Calculated properties

Mo₂Nb (P3̄m1) (on the lattice of WMo2) was studied in DFT (PBE), where its calculated Eg equals 0.00 eV.
ordered Sn₀.₂₅Si₀.₇₅O₂ (C2) was studied in DFT (PBE), where its calculated Eg equals 3.64 eV.
SnHfCd₄O₈ (P2/m) (+1% biaxial strain in the (010) plane) was studied in PBE0@PBE, where its calculated Eg equals 2.81 eV.
Al₃Ga₃P₂As₄ (P3m1) (+2.25% shear strain between [1-100] and [0001]) was studied in HSE06@PBE, where its calculated Eg equals 1.74 eV.
Al6N5P (Cm) (-3% biaxial strain in the (001) plane, other dimensions held) was studied in HSE06@PBE, where its calculated Eg equals 1.43 eV.
Within DFT (PBEsol), B2 AlSc (Pm3̄m) (+3% biaxial strain in the (111) plane) is found to have a calculated Eg of 0.00 eV.
ZrHfO4 (Cmmm) was studied in GW (G0W0@PBE), where its calculated Eg equals 5.27 eV.
Within HSE06@PBE, HfGeSiO₆ (P2) is found to have a calculated Eg of 6.29 eV.
NiPdSi₂ (Pmn2₁) (-3% biaxial strain in the (100) plane, other dimensions held) was studied in vdW-DF-C09, where its calculated Eg equals 0.00 eV.
Within DFT (PBEsol), InAg (P4/mmm) (+1% biaxial strain in the (100) plane, other dimensions held) is found to have a calculated Eg of 0.00 eV.
Nb8Ni2SnSi (P422) (+2.25% biaxial strain in the (110) plane, other dimensions held) was studied in vdW-DF, where its calculated Eg equals 0.00 eV.
SnGe3Se4 (Pm) (+1% uniaxial strain along [100]) was studied in GW (G0W0@PBEsol), where its calculated Eg equals 0.90 eV.